Calculated properties

We ran r²SCAN on bcc Mo symmetric tilt Σ9 (114)/[1-10] GB with Ru solute (X_Mo substitutional at the GB, distance to GB plane 1.9 Å, one X atom per 0.84 nm²) (remark: this method missed its lab check) and found that its solute segregation energy, referenced to a substitutional site in bulk Mo (negative values favour segregation) is -0.66 eV.